cubic CdSiF$_{6}$ (space group Fm$\bar{3}$m); HSE06 (remark: doubtful); directional harmonic mean hole mass ⟨1/m$_{h}$*⟩⁻¹ 4.069 m₀
SnPb4SeTe4 (space group C2/m); PBEsol (remark: doubtful: the gap is so narrow that the bands may be inverted); directional harmonic mean hole mass ⟨1/m$_{h}$*⟩⁻¹ 0.091 m₀
rhombohedral ordered Mg$_{0.5}$Zn$_{0.5}$Se$_{0.5}$Te$_{0.5}$ (space group R3m); BEEF-vdW; directional harmonic mean hole mass ⟨1/m$_{h}$*⟩⁻¹ 0.265 m₀
rhombohedral ordered In$_{0.75}$Al$_{0.25}$P$_{0.75}$Sb$_{0.25}$ (space group R3m); SG4; directional harmonic mean hole mass ⟨1/m$_{h}$*⟩⁻¹ 0.154 m₀